First-principles data

A pair made of a La-on-Hf substitution and a H interstitial defect in monoclinic HfO$_{2}$ (charge +1, spin 1/2, about C1 symmetry, nucleus: Hf with 7 O at 2.02 to 2.47 Å, 2.05 Å from the atom with the most spin) was studied in PBEsol on HSE06 geometries (remark: the isotropic part lacks core polarization), where its isotropic hyperfine coupling constant of ¹⁷⁷Hf equals -14.6 MHz and its b(¹⁷⁷Hf) in A∥ = a + 2b equals -0.69 MHz.

antimony-doped SnO$_{2}$ (P42/mnm) with [Sb_Sn] = 5.7×10²⁰ cm⁻³ (2.08% of that sublattice) (regularly spaced neutral dopants, constrained to the pristine r2SCAN cell, no SO coupling) was studied in DFT-r2SCAN (remark: the same calculation in HSE06 missed its lab check), where its c-axis optical effective mass of the undoped host at the same electron density in the rigid-band approximation equals 0.303 mₑ and its conductivity effective mass perpendicular to c (pristine host, rigid-band model, same electron density) equals 0.369 mₑ.

Within RPBE//rev-vdW-DF2, the reaction HCOOH* → CHOH* + O* on Ru(0001) precovered with 5.9 CO per nm² (1.02 nm² cell) (remark: not checked against measurements; an adsorbed state may be short-lived) is found to have a ΔE$_{rxn}$ (species adsorbed separately) of -0.26 eV.

the reaction MoOF4* + B* → MoOF3* + BF* on Mo(110) was studied in rev-vdW-DF2 (remark: this method puts whole depositions too far uphill), where its ΔE$_{rxn}$ (species adsorbed separately) equals -0.96 eV.

Within DFT-r2SCAN, O vacancy close to the GaN(0001)/Al$_{2}$O$_{3}$ interface (1.7 Å into amorphous Al$_{2}$O$_{3}$ from interface 2 (N face, (000$\bar{1}$), of GaN), site bonded to 3 Al) (remark: one site in one model; a metastable level in HSE06; a lower structure may be missing; the same calculation in HSE06 missed its lab check) is found to have a Fermi level position above the GaN VBM where the stable charge state changes between +2 and +1 of 2.06 eV.

Within r2SCAN-D4//ωB97X-D3(BJ), H⁺ fragment ion production via e⁻ + SiH$_{3}$(OCH$_{2}$CF$_{3}$) → SiH$_{2}$(OCH$_{2}$CF$_{3}$) + H⁺ + 2e⁻ in the gas phase (remark: not checked against measurements) is found to have a thermochemical reaction threshold ΔE(0 K) of 17.33 eV.

Within DFT-r2SCAN, low-density a-InGaZnO$_{4}$ (5.24 g/cm³) with interstitial O (at a site where it rests at charge 0 as a peroxide ion, with O bonded to Ga at 1.91 Å, Ga at 1.95 Å, and O bonded to In at 2.17 Å) (remark: a learned potential made the glass; not checked against measurements, and a related check on crystals missed; one site in one model) is found to have a (0/2−) CTL above the VBM of 0.62 eV.

A Ga atom (bonded to 4 O; 3.22 Å from the defect) at interstitial H (charge -1; as a hydroxyl; nearest metals Ga at 2.4 Å, Ga at 2.6 Å, Zn at 2.6 Å, In at 2.7 Å and In at 2.8 Å) in In-Ga-Zn oxide (amorphous, 5:1:3 metal atomic ratio) was studied in HSE06 on r2SCAN geometries (remark: such values missed their lab check; a learned potential made the glass; it may ionize in a larger cell; metals trap two of the electrons, and in HSE06 such forms are almost never as stable as charge +1; includes a lasting rearrangement of the glass; the sign means little, as η is near 1), where its C_Q(⁷¹Ga) equals -14.4 MHz.